Task: estimate the optB88-vdW result for Na2AuGaF6 (C2/m, #12) (remark: doubtful: it includes the strain energy of another functional's geometry).
Answer: formation energy per atom -2.42 eV per atom

Task: estimate the LAK result for ordered Mo0.5W0.5O3 (P4mm, #99) (remark: doubtful: it includes the strain energy of another functional's geometry).
Answer: formation energy per atom -2.28 eV per atom